DFT results

At the r²SCAN level, a neutral C-on-Si antisite in Sc₂Mn₂CSi₂ (I4/mmm, #139) (supercell size: 35 atoms, reference: pure elements) shows a defect formation energy of 2.10 eV.
According to HSE, a neutral Pt vacancy defect in Ti₃Pt₂PdZnIn₂ (Amm2, #38) (supercell size: 27 atoms, reference: pure elements) (remark: doubtful: it includes the strain energy of another functional's geometry) has a defect formation energy of 3.53 eV.
According to r²SCAN+D3(BJ), a neutral S vacancy (site 3 of 4) in MgZn7S4Se4 (P3m1) (48-atom cell, from the pure elements) (remark: doubtful: it includes the strain energy of another functional's geometry) has a defect formation energy of 4.47 eV.
At the vdW-DF2 level, a neutral O vacancy defect (site 3 of 6) in MgCd₃Zn₂O₆ (Pm, #6) (supercell size: 24 atoms, reference: pure elements) (remark: doubtful: it includes the strain energy of another functional's geometry) shows a defect formation energy of 2.52 eV.